## the hcp Os(0001) / fcc Cu(111) junction, listed from the bottom up, matched at 13:16 surface cells, strained by up to 1.2%, each crystal's close-packed rows turned from the last one's by 14°
r2SCAN meta-GGA results
remark: an idealized interface
Bader charge per area on the lower Os (positive = electron loss): -0.6 e/nm²
Q_Bader/A of the upper Cu: 0.6 e/nm²